{"compound": "bare rutile GeO2(110)", "system": "recoil ejection of Ge from the surface, kick along the outward normal to the Ge atom, which has 6 Ge-O bonds to the surface and lies 1.09 Å below the highest atom, 1.07 nm² cell at 0 K", "method": "r2SCAN+rVV10 on r2SCAN geometries", "remark": "not checked against measurements", "frozen-atom removal energy (to take neutral Ge far away with every atom frozen) [eV]": 15.95}
{"compound": "wurtzite AlN (0001) slab model (space group P63mc, 6 cation layers, no substrate)", "system": "2×2 cell, with 1 × (OH⁻ added on the positive face and H⁺ added on the negative face) per 33 Å² cell", "method": "r2SCAN+rVV10", "remark": "not checked against measurements; it may have no barrier to the lower form; only metastable", "mean bond length of N bound to 3 cations (at the polarization's negative face) [Å]": 1.79, "mean Bader charge of N bound to 3 cations (at the polarization's negative face) [e]": -2.33, "mean bond length of N bound to 4 cations (at the polarization's negative face) [Å]": 1.91, "mean Bader charge of N bound to 4 cations (at the polarization's negative face) [e]": -2.38, "mean bond length of NH bound to 3 cations (at the polarization's negative face) [Å]": 1.89, "mean Bader charge of NH bound to 3 cations (at the polarization's negative face) [e]": -1.63}
{"compound": "tetragonal molybdenum disilicide", "space_group": "I4/mmm, #139", "system": "hafnium-on-silicon substitution (HfSi)", "method": "r²SCAN", "remark": "not checked against measurements; may not be converged with the cell's size", "solution energy (against bulk Hf and bulk Si) [eV]": 1.69}
{"compound": "reaction Al(N(CH3)2)2* → Al(N(CH3)2)* + N(CH3)2* on Al-terminated Ni2Al3(10-11)", "method": "rev-vdW-DF2", "remark": "this method puts whole depositions too far uphill", "reaction energy (each species adsorbed separately) [eV]": -0.12}
{"compound": "2H-WSe2", "space_group": "P63/mmc", "system": "P on Se's site next to Ta on W's site, 2H polytype, at the measured lattice, charge 0, Cs symmetry, local vibrational mode: the 3rd highest of 3, mainly a stretch of Ta-P", "method": "r²SCAN", "share of the mode's kinetic energy (on the defect's P)": 0.84, "share of the mode's kinetic energy (on a Ta 2.42 Å from the defect's P)": 0.09, "share of the mode's kinetic energy (on a W 2.38 Å from the defect's P)": 0.03, "angle of the motion from the c axis (for the defect's P) [degrees]": 33}
{"compound": "gas-phase dissociation NbF5(NMe3)⁺ (in loosely held pieces) → NbF5 + NMe3⁺", "method": "ωB97M-V//ωB97X-D3(BJ)", "remark": "not checked against measurements", "dissociation energy at 0 K [eV]": 0.30}
{"compound": "rutile tin dioxide", "system": "osmium-on-tin substitution (OsSn), in its lowest form at each charge", "method": "r²SCAN", "remark": "not checked against measurements", "relaxation volume (charge +1, Fermi level at the valence band top) [Å³]": -4.4, "relaxation volume (charge +1, Fermi level at the conduction band bottom) [Å³]": 4.2}
{"compound": "[RuO2(C2H3O2)(OH)(H2O)] in water", "system": "trigonal bipyramidal, triplet, ligand bound by 1 carboxyl O; ligand, in any protonation state: acetate", "method": "B3LYP-D4/C-PCM with no outer waters", "bond length from Ru to the ligand's carboxyl O [Å]": 2.013, "bond length from Ru to oxo [Å]": 1.716, "bond length from Ru to hydroxide [Å]": 1.844, "bond length from Ru to water [Å]": 2.131}
{"compound": "amorphous oxide with a metal composition of In:Ga:Zn = 5:1:6", "system": "O atom (neighbours Zn at 1.90 Å (which has 4 O), Zn at 1.90 Å (4 O), Zn at 2.00 Å (4 O), Zn at 2.05 Å (4 O)), defect-free, quenched sample 6, 1 eV broadening, energy scale calibrated to ZnO's measured peak", "method": "r2SCAN with half a core hole", "remark": "such values missed their lab check; a learned potential made the glass", "onset of the O K-edge absorption (where the cross-section reaches 0.25 Mb) [eV]": 532.10, "centroid of the O K-edge absorption (over 528 to 548 eV) [eV]": 539.02, "peak energy of the O K-edge absorption (1st of 4 peaks) [eV]": 534.3, "peak energy of the O K-edge absorption (2nd of 4 peaks) [eV]": 537.3, "peak energy of the O K-edge absorption (3rd of 4 peaks) [eV]": 543.3, "peak energy of the O K-edge absorption (4th of 4 peaks) [eV]": 545.3}
{"compound": "amorphous gallium-zinc oxide (2:1 Ga:Zn)", "system": "hydroxyl's O at an O vacancy holding two H (charge +2)", "method": "HSE06 ΔSCF on r2SCAN geometries", "remark": "a learned potential made the glass; some sites include a lasting rearrangement of the glass", "scatter (1σ) of the core-level O 1s binding-energy shift (over 8 sites) [eV]": 0.50}
{"compound": "Nb(110) with a terrace F coverage of 3.3 nm⁻²", "system": "etch step *NbF + *F → NbF2(g) (the Nb is an adatom, and takes F from the terrace), 1.23 nm² cell", "method": "r2SCAN+rVV10", "remark": "not checked against measurements", "reaction energy (to the adsorbed products, before desorption) [eV]": -0.34}
{"compound": "diamond-cubic Ge", "space_group": "Fd-3m", "system": "In on Ge's site next to N on Ge's site, net spin 0 μB at charge 0 and 1 μB at charge -1", "method": "HISS", "remark": "depends on the cell's size; such values missed their lab check", "relaxation energy (charge 0, from the geometry of charge -1) [eV]": 0.04, "Huang Rhys factor (charge 0, from the geometry of charge -1)": 2.1, "effective phonon energy (charge 0, along the 0/-1 configuration coordinate) [meV]": 17, "relaxation energy (charge -1, from the geometry of charge 0) [eV]": 0.03, "Huang Rhys factor (charge -1, from the geometry of charge 0)": 1.9, "effective phonon energy (charge -1, along the 0/-1 configuration coordinate) [meV]": 16}